First-principles data

With r²SCAN+rVV10, we obtain for the reaction O-H* + AlEt3 → O-AlEt2* + C2H6 (first ligand exchange) on hydroxylated monoclinic HfO$_{2}$(001), with 7.6 bridging OH per nm² (1.06 nm² cell) a H-C distance at the transition state (a bond that the reaction forms) of 1.37 Å, a Al-O distance at the transition state (a bond that the reaction forms) of 1.81 Å, a O-H distance at the transition state (a bond that the reaction breaks) of 1.25 Å, a Al-C distance at the transition state (a bond that the reaction breaks) of 2.17 Å and a lower bound on the transition state's imaginary frequency of 973 cm-1.